First-principles data

| Formula | Symmetry | Case | Theory | Result |
|---|---|---|---|---|
| Mn6Ge | C2/m | - | DFT-r2SCAN | V/N 14.2 Å³ per atom |
| CaSc2Te4(100) surface | Pnma | - | the study of adsorption in HSE06+D4 (starting from r²SCAN's structures) | adsorption energy E_ads of CO calculated using HSE06 with the D4 dispersion correction -0.73 eV |
| HgBe2Te3 | Pmn2_1 | - | r²SCAN+rVV10 | ρ 6.43 g/cm^3; cohesion energy 3.00 eV per atom |
| Ba3Cu2O5 | Immm | - | DFT-r2SCAN | B0 98 GPa |
| Li31MnO8SeCl15 | P2 | - | DFT-r2SCAN | modulus of rigidity (G) 26 GPa; Young's modulus (Y) 66 GPa |
| BaIn2Te4 | I-4 | - | r²SCAN+rVV10 | formation energy per atom -0.90 eV per atom |
| Y2BiInS6 | Ibca | - | DFT-r2SCAN | computed Eg 0.98 eV |
| LaBi2O4I | P4/mmm | - | r²SCAN, harmonic | lowest Γ-point optical phonon frequency (r2SCAN, negative if imaginary) 48 cm^-1; ω_max(Γ) (r2SCAN, no LO-TO splitting) 502 cm^-1; r2SCAN frequency of the softest cell-doubling mode (imaginary shown as negative) 20 cm^-1; frequency of the most unstable phonon mode from r2SCAN (negative, or 0 if all modes are stable) 0 cm^-1; maximum phonon wavenumber at the r2SCAN level 523 cm^-1; r²SCAN mean phonon frequency 229 cm^-1 |
| H2SiCO | P-62m | - | G0W0 with the Bethe-Salpeter equation (from r²SCAN) | computed optical bandgap at the G0W0/BSE level 6.51 eV; lowest G₀W₀-BSE excitation energy at Q = 0 6.52 eV; computed binding energy of the exciton associated with the optical gap 0.64 eV |
| KLa4SiTe4 | R-3m | - | DFT-r2SCAN | B0 40 GPa |
| SrBi2O4 | R-3m | - | r²SCAN+U | formation energy per atom -1.88 eV per atom |
| NaSr3SbO6 | R-3c | - | DFT-r2SCAN | modulus of rigidity (G) 57 GPa; Young's modulus (Y) 144 GPa |
| Sr4TaN4 | P-1 | - | DFT-HSE06 | computed Eg 0.40 eV |
| Tl3ZnCl5 | I4/mcm | - | r²SCAN+rVV10 | B0 24 GPa |
| TiTaC | P-1 | - | DFT-r2SCAN | modulus of rigidity (G) 119 GPa; Young's modulus (Y) 298 GPa |
| sillimanite (Al2SiO5) | - | ion: H, by: interstitial, directions: 1 | a learned potential (on structures that it relaxed and DFT didn't) | MLFF-predicted migration energy Em of H_i along the easiest route 0.18 eV |